gallium vanadate (I4$_1$/a) was studied in r2SCAN, where its volume per atom equals 12.1 A^3/atom.